DFT results

With HSE06 hybrid DFT, we obtain for the (110) surface of Mg5La4Y in P4/mmm (11.0 Å film) a work function of 3.2 eV.

Calculations on a Pt-for-Ni substitution in Ni₃Ga₇ in Im3̄m, cubic (1 in 12) with r2SCAN meta-GGA yield a density of states within about 0.4 eV of the Fermi level of 0.246 states/eV per atom.

With r²SCAN+D3(BJ), we obtain for a Bi-for-Sb substitution (next to 6 Te) in Sb₄S₃SeTe₂ in Cm, monoclinic (1 in 12) a computed widest gap near the Fermi level of 0.286 eV and a computed gap between filled and empty levels of 0.286 eV.

With GGA-PBEsol, we obtain for NiSbO2 in C2221 a lowest optical phonon at the zone centre (negative if imaginary) of 71.50 cm⁻¹.